First-principles data

The reaction MoCl5 → MoCl4* + Cl* at a full inhibitor layer of 3-hexyne (bound by hexyne + H* → C6H11*; 2.7 per nm²), less one molecule per cell, on OH-terminated a-MoO3 (4.1 OH/nm²) as a model for molybdenum native oxide (supercell area of 1.46 nm²) was studied in rev-vdW-DF2//r²SCAN+rVV10 (remark: not checked against measurements; a product has no bond to the surface, and might desorb; one patch of a glass that a learned potential made), where its E(adsorbed products) − E(separated reactants) equals -1.45 eV.

the elementary step CH3CH2CH2* → CH3CHCH2* + H* on β-Mo2N(001) (Mo/N termination) was studied in r²SCAN+rVV10//rev-vdW-DF2 (remark: not checked against measurements), where its reaction energy with each species adsorbed separately equals -0.39 eV.